Calculated properties

DFT (LDA) run on YScB4 (space group P6/mmm) finished: density of states N(E) averaged over approximately EF ± 0.2 eV = 0.319 states/eV per atom
optB88-vdW run on Ti5Al2 (space group C2/m), pressurized to 12 GPa finished: density of states N(E) averaged over approximately EF ± 0.2 eV = 1.003 states/eV per atom
WC run on CGe2Si5 (space group P3m1) finished: density of states N(E) averaged over approximately EF ± 0.2 eV = 0.088 states/eV per atom
DFT (LDA) run on BaIrF6 (space group R-3m) finished: density of states N(E) averaged over approximately EF ± 0.2 eV = 0.963 states/eV per atom, spin polarisation near the Fermi level = -91.91 %, maximum site-projected spin moment = 0.676 μ_B
DFT-r2SCAN run on SrPd2As2 (space group I4/mmm) finished: density of states N(E) averaged over approximately EF ± 0.2 eV = 0.380 states/eV per atom, Hill shear modulus = 37.65 GPa, Young's modulus E in the Hill approximation = 99.02 GPa, elastic stiffness c11 = 152.4 GPa, elastic stiffness c12 = 41.43 GPa, elastic stiffness c13 = 70.32 GPa
MS-B86bl run on ScCo4Zn (space group F-43m), uniaxially strained by +4.5% along [111] finished: density of states N(E) averaged over approximately EF ± 0.2 eV = 0.796 states/eV per atom, spin polarisation near the Fermi level = -54.47 %, maximum site-projected spin moment = 1.563 μ_B, strain energy per atom = 3.456 meV/atom, uniaxial normal stress (compression negative) = 4.899 GPa
vdW-DF-cx run on Hf6PtAl2 (space group P-62m) finished: density of states N(E) averaged over approximately EF ± 0.2 eV = 0.851 states/eV per atom
DFT-PBEsol run on VMo (space group Cmm2), in the unit cell of NbMo finished: density of states N(E) averaged over approximately EF ± 0.2 eV = 1.101 states/eV per atom, unscreened plasma energy averaged over polarisation directions = 5.954 eV, direction-averaged ρλ = 7.191 10⁻¹⁶ Ω m²
r2SCAN+rVV10 run on MgTi4SnC2 (space group P-6m2) finished: density of states N(E) averaged over approximately EF ± 0.2 eV = 0.421 states/eV per atom
optB88-vdW run on Sr2AlIn3 (space group Cm) finished: density of states N(E) averaged over approximately EF ± 0.2 eV = 0.344 states/eV per atom
OFR2 run on MgRhPtAl (space group F-43m) finished: density of states N(E) averaged over approximately EF ± 0.2 eV = 0.466 states/eV per atom, average vF = 4.645 10⁵ m/s
vdW-DF2 run on Mo2Zn (space group P-3m1), in the unit cell of Mo2Al finished: density of states N(E) averaged over approximately EF ± 0.2 eV = 0.398 states/eV per atom, average vF = 5.791 10⁵ m/s
LDA+SOC run on SiGe4C (space group P3m1), +2.25% [1-100] uniaxial strain, lateral dimensions fixed finished: density of states N(E) averaged over approximately EF ± 0.2 eV = 0.085 states/eV per atom
MN15-L run on γ′-TiCo3, -2.4% biaxial strain parallel to (111) (remark: doubtful) finished: density of states N(E) averaged over approximately EF ± 0.2 eV = 0.805 states/eV per atom, average vF = 2.974 10⁵ m/s, spin polarisation near the Fermi level = -87.97 %, maximum site-projected spin moment = 1.436 μ_B
DFT-PBEsol run on IrNiCu (space group I4mm) finished: density of states N(E) averaged over approximately EF ± 0.2 eV = 1.306 states/eV per atom, average vF = 2.593 10⁵ m/s
DFT-HSE06 run on Co2AuSn2 (space group P3m1), pressurized to 3 GPa finished: density of states N(E) averaged over approximately EF ± 0.2 eV = 0.295 states/eV per atom, spin polarisation near the Fermi level = -0.13 %, maximum site-projected spin moment = 2.103 μ_B
DFT (LDA) run on Ti5In (space group P-62m), +1% biaxial strain in the (0001) plane, other dimensions held finished: density of states N(E) averaged over approximately EF ± 0.2 eV = 1.016 states/eV per atom
DFT-PBEsol run on MnFe2Si (space group Fm-3m), uniaxially strained by -1.5% along [001] finished: density of states N(E) averaged over approximately EF ± 0.2 eV = 0.949 states/eV per atom, average vF = 1.361 10⁵ m/s, spin polarisation near the Fermi level = 97.74 %, maximum site-projected spin moment = 2.395 μ_B, strain energy per atom = -0.066 meV/atom, uniaxial normal stress (compression negative) = -0.757 GPa
mBEEF run on Hg4SnSe5 (space group I4/mmm) finished: density of states N(E) averaged over approximately EF ± 0.2 eV = 0.268 states/eV per atom
r2SCAN+SOC run on ScAgCuIn (space group F-43m), +1% biaxial strain parallel to (001) finished: density of states N(E) averaged over approximately EF ± 0.2 eV = 0.360 states/eV per atom, average vF = 6.176 10⁵ m/s, strain energy per atom = 0.898 meV/atom, half-trace of the in-plane stress tensor (compression negative) = 0.777 GPa
SCAN run on Ti3MnFe2 (space group P4/mmm), pressurized to 8 GPa finished: density of states N(E) averaged over approximately EF ± 0.2 eV = 0.478 states/eV per atom, spin polarisation near the Fermi level = -52.49 %, maximum site-projected spin moment = 0.718 μ_B
vdW-DF-C09 run on LaIrAs (space group I41md) finished: density of states N(E) averaged over approximately EF ± 0.2 eV = 0.585 states/eV per atom
rSCAN run on NbSn2 (space group I4/mcm) finished: density of states N(E) averaged over approximately EF ± 0.2 eV = 0.587 states/eV per atom
DFT (LDA) run on VTe2 (space group R3m), in the unit cell of TaTe2 finished: density of states N(E) averaged over approximately EF ± 0.2 eV = 0.579 states/eV per atom, average vF = 1.988 10⁵ m/s, spin polarisation near the Fermi level = -49.06 %, maximum site-projected spin moment = 0.813 μ_B